compound; space group; method; volume-normalised absorption cross-section of a small spherical particle in water over 400–700 nm [μm²/μm³]; volume-normalised absorption cross-section of a small spherical particle in water over 700–1350 nm [μm²/μm³]
Pt₂RhIn; I-4m2, #119; DFT (r2SCAN); 13; 4.5
ScTi₂GaC; P4/mmm, #123; DFT (r2SCAN); 9.9; 3.5
La2CuIn7; P4mm; DFT (r2SCAN); 12; 4.1
ScMg₂Rh; Cmcm, #63; DFT (r2SCAN); 20; 6.6